DFT results

r²SCAN ΔSCF predicts that F on O's site next to La on Hf's site in HfZrO4 [Pc] (polar orthorhombic phase, Hf and Zr in alternate (001) planes, charge 0, on the O site with 2 Hf at 2.04 to 2.13 Å and 1 Zr at 2.17 Å, atom: O with 1 Zr at 2.03 Å, 1 Hf at 2.06 Å and 1 La at 2.21 Å, 2.2 Å from the defect) (remark: such values missed their lab check) has an O 1s XPS chemical shift vs. the equivalent site in the defect-free crystal of -0.24 eV, an O 1s BE shift referenced to the mean over O sites in the pristine host of -0.46 eV, an initial-state term of ΔEB(O 1s) (defective minus perfect crystal, same site) of -0.27 eV and a screening contribution to the O 1s binding-energy shift with respect to the corresponding site in the pristine crystal of 0.03 eV.

RPBE//r²SCAN+rVV10 predicts that the reaction 1/2 F2(g) → F(surface) on bare Ag(100) following fluorine adsorption, 0.8 × 10¹⁴ cm⁻² F added (1.33 nm² slab cell) (remark: r2SCAN+rVV10 missed its lab check) has a mean differential reaction energy over the range from zero to this coverage of -2.33 eV.

r²SCAN on r²SCAN+rVV10 geometries gives an O atom (in C5CrO5; bonded to C; O-C 1.15 Å) of the adsorbed product of the step Cr(CO)6 → Cr(CO)5* + CO on HfO2(-111) (monoclinic, hydroxylated, 2.3 terminal OH nm⁻² + 2.3 bridging OH nm⁻²) (areal coverage of 0.76 per square nanometer) (remark: the product may have lower forms) an initial-state Bader charge of O (no core hole) of -1.16 e.

HSE predicts that H at an interstitial site paired with Zr on the Al site in alpha-Al2O3 [R-3c, No. 167] (charge -1, spin 1/2, about C1 symmetry, nucleus: Zr with 1 H at 1.77 Å and 6 O at 2.07 to 2.22 Å, part of the defect and with the most spin) (remark: hardly checked against measurements for such a metal; much of the isotropic part may be the PAW potential's error; the isotropic part is numerically unsure by about 3 MHz; the orbital term is left out, and may be large; the isotropic part lacks core polarization) has a ⁹¹Zr hyperfine interaction tensor eigenvalue closest to zero of 102 MHz, a ⁹¹Zr hyperfine interaction tensor eigenvalue of second-largest magnitude of 110 MHz and a ⁹¹Zr principal hyperfine coupling constant of largest magnitude of 181 MHz.

r²SCAN+rVV10 predicts that the reaction O-H* + Cr(acac)3 → O-Cr(acac)2* + Hacac (first ligand exchange) on α-cristobalite SiO2(101) with 4.9 single silanols per nm² (1.63 nm² cell) (remark: not checked against measurements; a structure isn't fully relaxed) has an E_ads of the unreacted molecule (negative = bound) of -1.49 eV, an E_rxn (separated products vs. separated reactants) of 0.18 eV, an energy of the separated products relative to the separated reactants, at the best site found of -0.47 eV and a reaction energy from separated reactants to adsorbed products, before desorption of -1.29 eV.

PBEsol ΔSCF on r²SCAN+rVV10 geometries gives an F atom (bonded to Ga) of intact adsorbed GaF3 on clean Cu(111) surface (areal coverage of 1.14 per square nanometer) (remark: not checked against measurements) a ΔBE(F 1s) vs. F bonded to Ga in GaF3(g) (adsorbate-free surface work function Φ added) of -4.71 eV.

ωB97M-V/SMD//B3LYP-D4 predicts that aqueous-phase Si–N bond rupture by the F⁻ ion at a corner Si(OH)-NH linkage (silicon nitride modelled as a Si4(NH)6 cage with H on its other corners) (explicit solvation by 3 further H2O, 1 mol dm⁻³ etchant, by an associative mechanism) (remark: this method missed its lab check) has an electronic energy of the intermediate adduct with respect to the isolated reactants of -50.2 kJ/mol and an E_elec of transition state TS2 (Si–N cleavage with 2-fold H transfer) relative to the sum of the isolated reactant energies of -21.6 kJ/mol.

r²SCAN+rVV10 on r²SCAN geometries predicts that the recoil ejection of Cl from the surface of Cl/Ge(100) at a coverage of 12.5 nm⁻² (substrate initially bare with p(2×2) buckled dimers) (Cl knocked outward at 0° to the surface normal, no atom higher, 1 Cl-Ge bond to the substrate, 1.28 nm² supercell at 0 K) (remark: the same calculation in r2SCAN missed its lab check on differences between elements' cohesive energies) has an energy cost of removing a neutral chlorine atom with all atomic positions fixed of 3.67 eV.

LAK on r²SCAN geometries predicts that a Ga atom (neighbours O at 1.81, 1.83, 1.87 and 1.88 Å; nearest metal In at 2.93 Å; 3.88 Å from the defect) at interstitial H (charge +1; as a hydroxyl; nearest metals Ga at 2.3 Å, Ga at 2.6 Å, In at 2.6 Å, In at 3.0 Å and Ga at 3.0 Å) in In-Ga-Zn oxide (amorphous, 2:3:1 metal atomic ratio) (remark: such values missed their lab check; a learned potential made the glass) has a C_Q (e²qQ/h) of ⁷¹Ga of -23.5 MHz and a quadrupolar asymmetry parameter ηQ of 0.46.

HSE06 on r²SCAN+rVV10 geometries predicts that (Sr, Ta):ZrO2, antipolar orthorhombic Pbca, Sr/(all cations) = 6.25%, Ta/(all cations) = 12.5% (zero stress, one Zr26Ta4Sr2O64 special quasirandom structure (SQS)) (remark: not checked against measurements) has a theoretical band gap (counting any defect levels) of 4.59 eV.

r²SCAN predicts that an In atom (bonded to 5 O; to 6 O without the defect; 3.44 Å from the defect) at an O vacancy holding one H (charge -1; as H on metal; the missing O was bonded to 2 In and 2 Ga; nearest metals Ga at 1.7 Å, Ga at 1.9 Å, In at 2.9 Å, In at 3.4 Å and In at 3.4 Å) in In-Ga-Zn oxide (amorphous, 3:2:1 metal atomic ratio) (remark: such values missed their lab check, which had only other elements; a learned potential made the glass; it may ionize in a larger cell; metals trap two of the electrons, and in HSE06 such forms are almost never as stable as charge +1; includes a lasting rearrangement of the glass; the sign means little, as η is near 1) has a QCC C_Q for In-115 of -284 MHz and a quadrupolar asymmetry parameter ηQ of 0.93.

HSE06 ΔSCF on r²SCAN+rVV10 geometries predicts that a C atom (in C5H2F6O2; bonded to O and 2 C, and to Ge of the surface) of reacted hexafluoroacetylacetone (enol) (inserted into a surface Ge-Si bond) on Si0.5Ge0.5(100) surface with OH bound to the Si atom and H to the Ge atom of each dimer, on alternating sides of the row (areal coverage of 0.82 per square nanometer) (remark: its lab check passed, but had no case like this; one random arrangement of the alloy; other products may be lower) has a C 1s core ionization energy (relative to the vacuum level of the surface with no adsorbate, calibrated using one experimental peak) of 291.29 eV.

r²SCAN predicts that Li at an interstitial site in Al7BN8 [Cm, No. 8] (chemically ordered alloy) (remark: a lower state may be missing) has a number of unpaired spins in charge state +1 of 0.0, a number of unpaired spins in charge state 0 of 1 and a Li site-projected magnetic moment inside the PAW augmentation sphere, defect charge 0 of 0.02 μB.

r²SCAN gives Y2O3 [Ia-3, No. 206] (bixbyite (Ia-3), pulled along [100], other stress components allowed to relax) (remark: not checked against measurements; in r2SCAN an instability sets in before the peak) an ε_eng at peak tensile stress of 21.2 %.

PBEsol on r²SCAN geometries gives an Pd atom occupying an Ti site in amorphous TiB2 (arithmetic mean over sites) (remark: not checked against measurements; a learned potential made the glass) a formation energy of the substitutional atom, bulk Pd and Ti references of 1.74 eV.

r²SCAN gives an In atom (bonded to 6 O; 3.20 Å from the defect) at interstitial H (charge +1; as a hydroxyl; nearest metals Zn at 2.4 Å, Zn at 2.5 Å, Zn at 2.7 Å, Zn at 2.8 Å and Ga at 3.1 Å) in amorphous In-Ga-Zn oxide (In:Ga:Zn = 3:1:2) (remark: not checked against measurements; a learned potential made the glass; without the cell's charged background, about 0.2 eV higher per unit of positive charge; with the core hole its sign may differ) an initial-state indium 1s core-electron binding energy minus its mean value in the film without defects of -0.44 eV and a change in the atom's initial-state In 1s binding energy on introducing the defect of 0.04 eV.